Calculations on cubic TaRu4Al3 (Im-3m, #229) with DFT-r2SCAN yield a mean E_vac for a set of vacancies of 2.69 eV.